First-principles data

Ca2Au7Ge2 (space group C2/m) by DFT-r2SCAN → D(E$_{F}$) with spin-orbit interaction 0.36 per eV per atom
Ti$_{2}$VPtC (space group P4/mmm, no. 123) by DFT-r2SCAN → D(E$_{F}$) with spin-orbit interaction 0.51 per eV per atom, cohesive energy E$_{c}$ including the spin-orbit interaction 6.12 eV atom⁻¹
Ni$_{8}$RhTe$_{8}$ (space group Fm$\bar{3}$m, no. 225) by DFT-r2SCAN → D(E$_{F}$) with spin-orbit interaction 0.89 per eV per atom
DyPtGa (space group Pnma, no. 62) by DFT-r2SCAN → D(E$_{F}$) with spin-orbit interaction 0.44 per eV per atom
BaSrSb (space group P4/nmm) by r2SCAN+rVV10 → D(E$_{F}$) with spin-orbit interaction 0.10 per eV per atom
Ni$_{2}$Pt$_{9}$Zn (space group P4/mmm, no. 123) by DFT-r2SCAN → D(E$_{F}$) with spin-orbit interaction 1.10 per eV per atom, cohesive energy E$_{c}$ including the spin-orbit interaction 4.91 eV atom⁻¹
HfTa$_{14}$Nb (space group Cmmm, no. 65) by DFT-r2SCAN → D(E$_{F}$) with spin-orbit interaction 1.33 per eV per atom, cohesive energy E$_{c}$ including the spin-orbit interaction 7.32 eV atom⁻¹
SrIrGe$_{2}$ (space group Cmcm, no. 63) by DFT-r2SCAN → D(E$_{F}$) with spin-orbit interaction 0.44 per eV per atom
Ti$_{4}$C$_{2}$SbTe (space group P$\bar{6}$m2, no. 187) by DFT-r2SCAN → D(E$_{F}$) with spin-orbit interaction 0.52 per eV per atom
MnCu$_{15}$Au$_{4}$ (space group P4/mmm, no. 123) by DFT-r2SCAN → D(E$_{F}$) with spin-orbit interaction 0.31 per eV per atom
UNiC$_{2}$ (space group P4/nmm, no. 129) by DFT-r2SCAN → D(E$_{F}$) with spin-orbit interaction 0.29 per eV per atom
Sc$_{3}$Zr$_{3}$RuTe$_{2}$ (space group P$\bar{6}$2m, no. 189) by DFT-r2SCAN → D(E$_{F}$) with spin-orbit interaction 0.89 per eV per atom
YAu$_{2}$InGa (space group P4/nmm, no. 129) by DFT-r2SCAN → D(E$_{F}$) with spin-orbit interaction 0.44 per eV per atom
Ca$_{2}$NiPdSn$_{4}$ (space group Amm2, no. 38) by DFT-r2SCAN → D(E$_{F}$) with spin-orbit interaction 0.33 per eV per atom
Hf$_{3}$PtAu$_{2}$Zn$_{3}$ (space group P$\bar{6}$2m, no. 189) by DFT-r2SCAN → D(E$_{F}$) with spin-orbit interaction 0.58 per eV per atom
La$_{2}$PtAu (space group P2$_{1}$/m, no. 11) by DFT-r2SCAN → D(E$_{F}$) with spin-orbit interaction 0.74 per eV per atom
LaYPt$_{4}$Sn$_{2}$ (space group P$\bar{6}$m2, no. 187) by DFT-r2SCAN → D(E$_{F}$) with spin-orbit interaction 0.49 per eV per atom
Y$_{4}$SnPS$_{2}$ (space group P2/m, no. 10) by DFT-r2SCAN → D(E$_{F}$) with spin-orbit interaction 0.29 per eV per atom
Bi$_{4}$Co$_{6}$O$_{19}$ (space group R3, no. 146) by r2SCAN+U → D(E$_{F}$) with spin-orbit interaction 0.20 per eV per atom
Hf$_{2}$Zr$_{3}$Co$_{2}$ (space group C2/m, no. 12) by DFT-r2SCAN → D(E$_{F}$) with spin-orbit interaction 0.96 per eV per atom, cohesive energy E$_{c}$ including the spin-orbit interaction 5.59 eV atom⁻¹
Ca5Ag4Au (space group P4/mmm) by DFT-r2SCAN → D(E$_{F}$) with spin-orbit interaction 0.75 per eV per atom
MgSn$_{3}$ (space group P6$_{3}$/mmc, no. 194) by DFT-r2SCAN → D(E$_{F}$) with spin-orbit interaction 0.49 per eV per atom
PbPa$_{2}$F$_{11}$ (space group Ibam, no. 72) by DFT-r2SCAN → D(E$_{F}$) with spin-orbit interaction 0.58 per eV per atom
ordered Hf$_{0.5}$Zr$_{0.5}$Rh (space group Cmcm, no. 63) by DFT-r2SCAN → D(E$_{F}$) with spin-orbit interaction 0.37 per eV per atom, cohesive energy E$_{c}$ including the spin-orbit interaction 6.46 eV atom⁻¹
Sr$_{3}$Au$_{2}$Al$_{9}$ (space group Immm, no. 71) by DFT-r2SCAN → D(E$_{F}$) with spin-orbit interaction 0.35 per eV per atom
Ca2IrCdN (space group P4/mmm) by DFT-r2SCAN → D(E$_{F}$) with spin-orbit interaction 0.25 per eV per atom
Y$_{8}$RhAu$_{2}$ (space group C2/m, no. 12) by DFT-r2SCAN → D(E$_{F}$) with spin-orbit interaction 0.64 per eV per atom
NaTlAu2Te2 (space group P-3m1) by r2SCAN+rVV10 → D(E$_{F}$) with spin-orbit interaction 0.03 per eV per atom
Sc$_{8}$Co$_{2}$Bi (space group C2/m, no. 12) by DFT-r2SCAN → D(E$_{F}$) with spin-orbit interaction 0.75 per eV per atom
AuSn$_{4}$Sb$_{5}$ (space group I4/mmm, no. 139) by r2SCAN+rVV10 → D(E$_{F}$) with spin-orbit interaction 0.49 per eV per atom
Pd$_{3}$In$_{2}$Sb (space group Cmcm, no. 63) by DFT-r2SCAN → D(E$_{F}$) with spin-orbit interaction 0.43 per eV per atom
Y$_{2}$Rh$_{4}$Ge$_{3}$Sb (space group P$\bar{4}$m2, no. 115) by DFT-r2SCAN → D(E$_{F}$) with spin-orbit interaction 0.40 per eV per atom